Computed values

| crystal | space group | case | method | remark | substitution energy [eV] |
|---|---|---|---|---|---|
| SnPd₅Se | P4/mmm, No. 123 | Mn-on-Sn substitution, 1 out of 4 | DFT (PBEsol) | - | 1.01 |
| Al₄Zr₈CN₃ | P3̄m1, No. 164 | F-on-N substitution (site 2 of 2), 1 out of 9 | SG4 | doubtful: it includes the strain energy of another functional's geometry | 1.38 |